Simulation summary

wurtzite BeO, under stress-free conditions
functional: GGA-PBEsol
remark: not checked against measurements; the rock-salt cell is probably only metastable; the wurtzite cell's phonons weren't tested
energy relative to the rock-salt phase: -853.3 meV per formula unit

wurtzite ZnO, under stress-free conditions
functional: GGA-PBEsol
remark: not checked against measurements; the wurtzite cell's phonons weren't tested
energy relative to the rock-salt phase: -226.9 meV per formula unit

wurtzite MgO with 3 Be for Mg in 16 formula units, single quasi-random supercell, zero stress
functional: r²SCAN+rVV10
remark: not checked against measurements; the wurtzite cell's phonons weren't tested
energy relative to the rock-salt phase: 59.9 meV per formula unit

wurtzite BaO, under stress-free conditions
functional: r²SCAN+rVV10
remark: not checked against measurements; the wurtzite cell's phonons weren't tested
energy relative to the rock-salt phase: 135.4 meV per formula unit